First-principles data

* (0001) twin-boundary diffusion of the Ta vacancy in WC-type TaN: DFT-PBEsol (remark: not checked against measurements) defect segregation energy with respect to bulk TaN (negative = bound) -1.10 eV